{"compound": "Ca3In12Sn", "space_group": "P4/mmm", "system": "Tl substituting for In (site 1 of 5), 1 in 24", "method": "vdW-DF3-opt2", "density of states within about 0.4 eV of the Fermi energy [states/eV per atom]": 0.496}
{"compound": "NiGaF6", "space_group": "R-3", "system": "(10-10) surface, 5.6 Å thin film", "method": "DFT-LDA", "magnetic moment [μ_B/atom]": 0.2}
{"compound": "GaB2P2Sb", "space_group": "P3m1", "system": "(11-20) surface, 3.6 Å thin film", "method": "HSEsol", "computed E_g [eV]": 1.9}
{"compound": "Ge2SnF8", "space_group": "C2/m", "system": "nanosheet, 1-layer-thick film", "method": "rVV10", "electron effective mass [mₑ]": 0.73}
{"compound": "W4Mo4Cr", "space_group": "Fmmm", "system": "(010) surface, 9.3 Å thin film", "method": "vdW-DF-C09", "remark": "doubtful", "density of states within about 0.2 eV of the Fermi energy [states/eV per atom]": 0.701}
{"compound": "Ti6Ru7Al16", "space_group": "Fm-3m", "system": "neutral titanium vacancy, 29-atom simulation cell", "method": "PBEsol+DMFT", "largest local d moment surviving at long times in the paramagnet [μ_B]": 0.220, "largest instantaneous d-shell magnetic moment [μ_B]": 1.647}
{"compound": "Cs5AgBr4", "space_group": "I4/mmm", "method": "r2SCAN meta-GGA", "a [Å]": 5.204, "c [Å]": 36.85, "crystallographic density D_x [g/cc]": 3.635, "average nearest-neighbor distance [Å]": 3.656, "min. internuclear distance [Å]": 3.641}
{"compound": "LiAgGa2S4", "space_group": "I-4", "method": "AK13", "electron effective mass [mₑ]": 0.52}